First-principles data

initially clean In0.5Ga0.5As(110) after adsorption of 16.5 Cl atoms per nm², 1.46 nm² surface cell
functional: RPBE//r2SCAN+rVV10
remark: a rebuilt layer, which a real surface needn't reach; r2SCAN+rVV10 missed its lab check on level shifts; the alloy is an ordered stand-in
change in vacuum level on surface modification, aligned to the potential in the slab interior: 1.95 eV

AcOH/Ag(111) (clean surface), adsorbed as the whole molecule, 0.87 per square nanometre
functional: rev-vdW-DF2
shortest bond from adsorbate O to surface Ag: 2.50 Å

amorphous In-Zn-O with In:Zn = 5:1, O atom (of a hydroxyl; neighbours Zn at 2.04 Å (which has 5 O), In at 2.23 Å (5 O), In at 2.36 Å (6 O); H at 0.992 Å; 0.99 Å from the defect) at interstitial H (charge +1; as a hydroxyl; nearest metals Zn at 2.4 Å, In at 2.6 Å, Zn at 2.7 Å, In at 2.7 Å and In at 2.8 Å)
functional: r2SCAN
remark: such values missed their lab check; a learned potential made the glass
C_Q(¹⁷O): -4.40 MHz
EFG asymmetry parameter η: 0.67

C-type Y2O3, Al_Y–V_O complex, charge +1, spin 1/2, on the Y site with 6 O at a mean 2.28 Å, about C1 symmetry, nucleus: O with 4 Y at 2.21 to 2.35 Å, 2.21 Å from the atom with the most spin
functional: PBEsol on HSE06 geometries
a_iso(¹⁷O): -17.8 MHz
A_dip(¹⁷O) (A∥ = A_iso + 2A_dip): -4.01 MHz
N↑ − N↓ in the atom's Voronoi cell: 0.065 electrons

tetragonal P42/nmc Hf0.5Zr0.5O2 with Tm substituting 6.25% of the cation sites and charge-compensating vacancies on 1.56% of the O sites, cell and ions relaxed to zero stress, single Hf15Zr15Tm2O63 SQS cell
functional: r2SCAN+rVV10
effective coordination number (ECN) of Tm: 7.7
average bond length lav of Tm: 2.298 Å
effective coordination number (ECN) of Hf: 6.6
average bond length lav of Hf: 2.138 Å
effective coordination number (ECN) of Zr: 6.9
average bond length lav of Zr: 2.162 Å

an adlayer of C2H5 on Al/Cu-terminated θ-CuAl2(101), 1.41 nm² cell
functional: r2SCAN+rVV10//rev-vdW-DF2
remark: not checked against measurements; the surface itself rearranges; may be far too high, as forms that rebuild the surface were set aside
integral formation energy per adsorbate at 8.5 nm⁻², CH4(g)/H2(g) references: 1.63 eV

amorphous In-Zn oxide (In:Zn = 1:5), Zn atom (bonded to 4 O; 3.24 Å from the defect) at an O vacancy holding one H (charge +1; as H on metal; the missing O was bonded to 2 In and 2 Zn; nearest metals Zn at 1.9 Å, In at 2.2 Å, In at 2.4 Å, Zn at 2.7 Å and Zn at 3.6 Å)
functional: LAK on r2SCAN geometries
remark: such values missed their lab check; a learned potential made the glass
⁶⁷Zn quadrupolar coupling constant C_Q: -18.7 MHz

fluorinated monoclinic HfO2(-111), with 18.3 F per nm², after adding 6.1 HF per nm², one impact of a neutral 50 eV Ar atom, incident along the normal, on a line that passes 1.12 Å from H 2.2 Å below the top and 0.58 Å from O 2.9 Å below the top, slab at 0 K
functional: r2SCAN molecular dynamics
remark: the total energy wasn't well conserved; one trajectory, not a mean
largest kinetic energy acquired by a recoiling O atom of the target: 22.93 eV
largest kinetic energy acquired by a recoiling Hf atom of the target: 4.77 eV
largest kinetic energy acquired by a recoiling F atom of the target: 3.75 eV
largest kinetic energy acquired by a recoiling H atom of the target: 3.01 eV

HfN (space group Fm-3m), Be on Hf's site
functional: r2SCAN
Be Bader charge: 1.72 e
Be magnetic moment: 0 Bohr magnetons
defect relaxation volume: -3.5 Å³
nearest Be–N separation: 1.76 Å

the reaction AlCpI2* → AlCpI* + I* on Al/Co-terminated CoAl(110)
functional: RPBE//rev-vdW-DF2
remark: a bond is so stretched that an adsorbate may be little more than its pieces; an adsorbate's ring lies on the surface, and has nearly left its metal; close to its periodic image, so may depend on the cell's size
ETS − EIS, with the adsorbed reactant as initial state: 0.37 eV

the gas-phase dissociation Mn(CO)4 → Mn(CO)3 + CO
functional: CCSD(T)//ωB97X-D3(BJ)
remark: not checked against measurements; some of this molecule's thresholds have a large triples correction; a ground state's spin is unsure; spin-contaminated
ΔE_diss(0 K): 1.46 eV

hydroxylated MgO(111), with 13.1 bridging OH per nm², recoil ejection of H from the surface, momentum imparted along the outward normal to the topmost atom, H, held to the surface by 1 H-O bond, 0.91 nm² surface cell at 0 K
functional: PBEsol on r2SCAN geometries
remark: not checked against measurements
frozen-geometry removal energy E_rem of neutral H: 5.53 eV